DFT results

compound, symmetry, system, method, remark, result
"bare Ru(0001) surface versus a methylated amorphous SiO₂ surface used to model SiOCH, with 2.8 Si-CH₃ and 1.4 OH per nm²", -, "initial uptake of tricarbonyl(2,3-dimethylbutadiene)ruthenium after the inhibitor 3-hexyne (100 Pa; a full layer wherever it stays), p_precursor = 10 Pa", transition-state theory on r2SCAN+rVV10 (no better than guessing on published processes), "this method missed its lab check on sticking probabilities; first steps on ideal surfaces, not a film's selectivity; one patch of a glass that a learned potential made; the slab may have a lower form; this approach missed its lab check on selectivity; uptake on Ru(0001) is rough; uptake on SiOCH may be too low", log10 of the uptake selectivity for Ru(0001) over SiOCH (ratio of rates) at 150 °C -11.0
an isolated pair of neutral Al and Co atoms, -, "lowest electronic state found, relative to the separate atoms", scalar-relativistic LDA, not checked against measurements, pair potential V(r) at r = 0.45 Å 943.6 eV; pair potential V(r) at r = 0.5 Å 693.4 eV; pair potential V(r) at r = 0.6 Å 398.6 eV; pair potential V(r) at r = 0.7 Å 241.5 eV; pair potential V(r) at r = 0.8 Å 144.2 eV; pair potential V(r) at r = 0.9 Å 84.79 eV
bare Ru(0001), -, "reaction Hf(NEtMe)4 → Hf(NEtMe)3* + NEtMe* (Hf(NEtMe)4 = tetrakis(ethylmethylamido)hafnium), 1.01 nm² cell, gas at 10 Pa", transition-state theory on r2SCAN+rVV10, this method missed its lab check on sticking probabilities; crowded by its periodic images; with estimated vibrations, "log10 of the pre-exponential factor for the reaction from the adsorbed state in s⁻¹ at 250 °C 13.1; common logarithm of the forward reaction rate coefficient (per second, from the adsorbed state) at 250 °C 6.2"
two-atom system of uncharged Br and Ag in free space, -, energetically lowest electronic state obtained, scalar-relativistic r2SCAN, -, E(HOMO) at a distance of 0.3 Å -1.72 eV; E(HOMO) at a distance of 0.35 Å -2.33 eV; E(HOMO) at a distance of 0.4 Å -1.97 eV; E(HOMO) at a distance of 0.45 Å -2.82 eV; E(HOMO) at a distance of 0.5 Å -2.86 eV; E(HOMO) at a distance of 0.6 Å -3.03 eV
wurtzite Al0.67Sc0.33N with B on 16.7% of the cation sites, -, "(0001) film at +1% biaxial strain, one quasi-random Al24Sc16B8N48 cell", r2SCAN, the same calculation in HSE06 missed its lab check, calculated bandgap (counting any defect levels) 2.32 eV
amorphous In-Ga-Zn-O (In:Ga:Zn = 2:1:1), -, "O atom (bonded to 2 In, 1 Ga and 1 Zn; 3.85 Å from the defect) at interstitial H (charge -1; as H on metal; nearest metals In at 1.8 Å, Ga at 2.4 Å, In at 2.6 Å, In at 3.2 Å and Zn at 3.4 Å)", r2SCAN, "not checked against measurements; a learned potential made the glass; usually not the lowest form at this charge; includes a lasting rearrangement of the glass; without the cell's charged background, about 0.2 eV higher per unit of positive charge; with the core hole its sign may differ", O 1s XPS binding energy shift (initial-state approximation) referenced to the mean of all O sites in the defect-free film 0.33 eV; initial-state ΔBE(O 1s) vs. the same atom without the defect 0.05 eV
wurtzite Al0.67Sc0.33N with Ga on 50% of the cation sites, -, "stress-free, one quasi-random Ga24Sc16Al8N48 cell", r2SCAN, -, open-circuit longitudinal sound velocity along the c axis 7.48 km/s
gaseous ZnCl(NSi2H6)⁻, -, "doublet, anion of: chloro(disilylamido)zinc", ωB97X-D3(BJ), -, zero-point vibrational energy (ZPVE) 1.551 eV
tetragonal (P42/nmc) phase of HfO₂ with cation-site Ta on 6.25% of cation sites and anion-site N on 3.12% of anion sites, -, "relaxed lattice parameters and positions (zero stress), one Hf₃₀Ta₂O₆₂N₂ SQS, no configurational averaging", HSE06 on r2SCAN+rVV10 geometries, "not checked against measurements; the tetragonal cell is distorted, and is tetragonal only on average", "top of the occupied states relative to that of the polar Pca2_1 phase, anion-aligned -0.17 eV; conduction band minimum relative to that of the polar Pca21 phase (aligned at the anions) 0.17 eV"
hcp Cd, P63/mmc, r2SCAN structure, r2SCAN + spin-orbit coupling + Boltzmann transport with a constant mean free path, not checked against measurements, "transverse Lorentz-force magnetoresistance Δρ/ρ (mean over three axes, B × MFP = 100 T nm) 1.8 %; transverse Lorentz-force magnetoresistance Δρ/ρ (mean over three axes, B × MFP = 1000 T nm) 36 %; orbital Δρ/ρ (B ∥ I, three-axis average, Bℓ = 100 T nm) 0.46 %; orbital Δρ/ρ (B ∥ I, three-axis average, Bℓ = 1000 T nm) 10 %"
trigonal Pt₂Al₃, P3̄m1, -, RPBE + defect scattering theory, not checked against measurements; spin-orbit coupling would change it, "Δρ_0/Δc for excess Pt incorporated as interstitial Pt, c in at.%, c → 0 26.0 μΩ cm"
gaseous CrO2H(OiPr), -, name: hydrido(isopropoxo)dioxochromium, ωB97M-V without VV10//ωB97X-D3(BJ), not checked against measurements, mean static electronic polarisability 12.2 Å3
two-atom system of uncharged Be and Mg in free space, -, "lowest-energy state found, with respect to the isolated atoms", scalar-relativistic Hartree-Fock, not checked against measurements, pair potential V(r) at r = 0.6 Å 102.9 eV; pair potential V(r) at r = 0.7 Å 63.34 eV; pair potential V(r) at r = 0.8 Å 41.26 eV; pair potential V(r) at r = 0.9 Å 28.50 eV; pair potential V(r) at r = 1 Å 20.73 eV; pair potential V(r) at r = 1.1 Å 15.69 eV
acetic acid adsorbed on bare hexagonal La2O3(0001), -, molecularly adsorbed at 0.83 per nm², r2SCAN+rVV10, "at best metastable, as a reacted form is lower in r2SCAN+rVV10", Bader net charge on the adsorbed molecule or its fragments -0.25 e; adsorption-induced vacuum level shift 0.08 eV
bare a-InGaZnO₄, -, "surface Zn atom (bonded to 3 O, and to N of the adsorbate; 1.6 Å below the adsorbate-free surface's top heavy atom) beside reacted SiH3(NMe2) (split into C2H8NSi (on O and Zn) and H (on Ga)), areal coverage of 0.86 per square nanometer", r2SCAN+rVV10, "one small patch, and a learned potential made the glass; other products may be lower", shortest Zn–O bond length 1.92 angstrom; longest Zn-O bond distance 2.05 angstrom; r(Zn_surf–N_ads) 2.09 angstrom
non-crystalline Al₂O₃ with 7.2 surface OH groups per square nanometer, -, "bis(ethylbenzene)molybdenum adsorbed on a full inhibitor layer of acetic acid (bound by AcOH + OH* → C2H3O2* + H2O; 5.4 per nm²), less one molecule per cell,, 1.11 nm² periodic slab model", rev-vdW-DF2//r2SCAN+rVV10, not checked against measurements; one patch of a glass that a learned potential made; the reference layer relaxed to a lower form; the slab has a lower form, "energy of molecular adsorption, with negative values meaning bound -0.57 eV"
"the aqueous conversion of [Zn(CH4N2S)(H2O)5]²⁺ (octahedral, singlet, ligand bound by 1 S) to [Zn(CH4N2S)(H2O)3]²⁺ (tetrahedral, singlet, ligand bound by 1 S)", -, "balanced by liquid water; ligand, in any protonation state: thiourea", LC-ωPBE-D3(BJ)/SMD//B3LYP-D4 with no outer waters, not checked against measurements, ΔG⦵ at 25 °C -1.2 kJ mol⁻¹
amorphous In-Ga-Zn-O (In:Ga:Zn = 1:2:1), -, "In atom (neighbours O at 2.14, 2.15, 2.22 and 2.30 Å; nearest metal Zn at 2.96 Å; 2.39 Å from the defect) with the most spin in its sphere at an O vacancy (charge +1; the missing O was bonded to 3 In and 1 Ga; nearest metals In at 2.4 Å, In at 2.4 Å, In at 2.6 Å, Ga at 2.9 Å and Zn at 3.1 Å)", HSE06 on r2SCAN geometries, a learned potential made the glass; it may ionize in a larger cell; this form is never the stable one in HSE06, l = 0 component of the spin population in the atom's PAW augmentation sphere 0.198 electrons; atomic p spin population (PAW sphere) 0.039 electrons; d spin density integrated over the atom's PAW sphere 0.003 electrons
CHCHCHCHC* → CHCHCCHC* + H* on Co(0001), -, -, rev-vdW-DF2, -, "d_TS(C-H), breaking bond 1.63 angstrom; ν‡ (magnitude of the imaginary frequency, fixed slab) 816 cm^-1; net adsorbate charge at the transition state from Bader analysis -1.28 e; ZPE(TS) − ZPE(reactant state) -0.17 eV"
"clean strained-Si (001) surface (2×1, +1.5% in-plane strain)", -, "reaction Ge (adatom) + Si (top layer) → Ge (top layer) + Si (adatom) (an adatom's exchange into the top layer), 2.44 nm² simulation cell", RPBE//r2SCAN+rVV10, not checked against measurements; a bare dimer is flat rather than buckled in some state; a spin crossing wasn't calculated; its electronic state is in doubt; on this stretched face a flat dimer may be lower, "energy barrier measured from an intermediate 1.19 eV; E_a,rev 0.60 eV; effective energy barrier (largest climb from any state to any later state on the path) 1.24 eV"
bare W(110) surface, -, "Cl atom (bonded to 3 W of the surface) of reacted HfCp2Cl2 (split into C10H9ClHf (on W), H (on W) and Cl (on W)), areal coverage of 0.88 per square nanometer", r2SCAN ΔSCF on r2SCAN+rVV10 geometries, not checked against measurements; other products may be lower, "core-level Cl 2p3/2 binding-energy shift (relative to Cl bonded to Hf in gaseous HfCp2Cl2, after adding the adsorbate-free surface's work function) 0.45 eV; initial-state part of the Cl 2p3/2 shift (relative to Cl bonded to Hf in gaseous HfCp2Cl2, after adding the adsorbate-free surface's work function) 3.18 eV; final-state (screening) part of the Cl 2p3/2 shift (relative to Cl bonded to Hf in gaseous HfCp2Cl2, after adding the adsorbate-free surface's work function) -2.73 eV"
the gas-phase dissociation ZrCpCl2⁺ → ZrCl2⁺ + Cp, -, -, ωB97M-V//ωB97X-D3(BJ), not checked against measurements, reaction energy for dissociation at 0 K 5.09 eV
densified glassy SiO₂, -, "one Ne atom, at one cell's lowest site, centred 3.02 Å from the nearest atom of the undisturbed glass, closest contacts Ne to O 3.03 Å and Ne to O 3.03 Å, at rest", r2SCAN+rVV10, the glass is a bond-switching model, net Bader charge of the neon atom -0.02 e; maximum atomic displacement of the glass 0.01 angstrom; deformation energy of the glass 0.00 eV
reaction SiHBr* → SiH* + Br* on tetragonal MoSi2(112), -, -, non-spin-polarized r2SCAN+rVV10//rev-vdW-DF2 in VASP, the same calculation in rev-vdW-DF2 missed its lab check; these minima needn't be the lowest, forward barrier height from the neighboring reactant-side minimum to the saddle point 0.089 eV; reverse barrier height measured from the first local minimum past the saddle point 0.648 eV